Computed values

HSE06 on r²SCAN geometries run on amorphous oxide with a metal composition of In:Ga:Zn = 5:1:6, O atom (bonded to 2 In and 2 Zn; 2.70 Å from the defect) at interstitial H (charge +1; as a hydroxyl; nearest metals Zn at 2.5 Å, Zn at 2.6 Å, In at 2.6 Å, In at 2.6 Å and In at 2.8 Å) (remark: such values missed their lab check; a learned potential made the glass) finished: C_Q (e²qQ/h) of ¹⁷O = 2.37 MHz
ωB97X-D3(BJ) run on gaseous Ir(OAc)⁻, doublet, rearranged, anion of: (acetato)iridium (remark: a ground state's spin is unsure) finished: net atomic charge of iridium in the Hirshfeld scheme = -0.42 e, unpaired spin population on iridium from Hirshfeld analysis = 1.00